Calculated properties

compound	symmetry	case	functional	remark	result
Ta3MoCo2	Fmm2	-	PBEsol	without LO-TO splitting	highest zone-center phonon frequency 348 cm-1
BaSrLuBiO6	#216	-	HSE06	-	calculated band gap 3.72 eV
Lu3C2	#164	-	r²SCAN	-	density of states within about 0.2 eV of the Fermi level 0.387 states/eV per atom; Drude plasma energy (mean over directions) 2.073 eV; Drude plasma energy (in the basal plane) 2.460 eV; Drude plasma energy (along c) 0.888 eV; resistivity times mean free path, ρλ (mean over directions) 33.70 10⁻¹⁶ Ω m²; resistivity times mean free path, ρλ (in the basal plane) 24.18 10⁻¹⁶ Ω m²
CoNi5	#189	-	HSE03	-	calculated band gap 0.00 eV
KGaGeSeS3	#1	-	r²SCAN	without LO-TO splitting	highest zone-center phonon frequency 384 cm-1
Hf2CrN3	Immm	+0.75% biaxial strain in the (001) plane	r²SCAN	-	lowest optical phonon at the zone centre (negative if imaginary) 131.6 cm⁻¹
W6Al2GaC3	#8	-	r²SCAN	-	volume 13.0 Å³/atom
SnGeSi	#164	-	AM05	-	density of states within about 0.2 eV of the Fermi level 0.047 states/eV per atom
ordered Zn0.25Hg0.75Te	#38	-	N12	-	volume 33.5 Å³/atom
Au2In2PbSb	#160	-	r²SCAN	without LO-TO splitting	highest zone-center phonon frequency 125 cm-1
MgLaCu2	#225	+2.4% biaxial strain in the (111) plane	r2SCAN+SOC	-	density of states within about 0.2 eV of the Fermi level 0.718 states/eV per atom; mean Fermi velocity 4.253 10⁵ m/s; mean in-plane stress, positive in tension 1.502 GPa
Sn4N4At3Br	#42	-	vdW-DF2	-	formation energy 0.10 eV/atom
ZnInAl	#129	-	r²SCAN	-	density of states within about 0.2 eV of the Fermi level 0.342 states/eV per atom; shear modulus (Hill average) 18.62 GPa; Young's modulus (Hill average) 50.80 GPa; elastic constant C11 87.34 GPa; elastic constant C12 37.53 GPa; elastic constant C13 54.75 GPa
Be3ZnSe4	#215	+0.5% biaxial strain in the (110) plane	HSE06	-	calculated smallest direct gap 3.562 eV
Pd2AgSn	#123	on the lattice of Au2AgSn	PBEsol	-	resistivity times mean free path, ρλ (along c) 20.24 10⁻¹⁶ Ω m²
Ca2AgCuAs2	#187	-	r²SCAN	doubtful: the gap is so narrow that the bands may be inverted	hole mass (harmonic mean over directions) 0.069 m_e